{"compound": "bare Cu(100) as against amorphous SiO2 with 4.1 × 10¹⁴ OH/cm²", "system": "initial uptake of tetrakis(ethylmethylamido)hafnium with no inhibitor, precursor partial pressure 10 Pa", "method": "transition-state theory on optB88-vdW//r²SCAN+rVV10 (no better than guessing on published processes)", "remark": "r2SCAN+rVV10 missed its lab check on sticking probabilities; first steps on ideal surfaces, not a film's selectivity; one patch of a glass that a learned potential made; the slab has a lower form; this approach missed its lab check on selectivity; uptake on SiO2 may be too high", "base-10 logarithm of the uptake rate on Cu(100) relative to SiO2 at 150 °C": 0.0}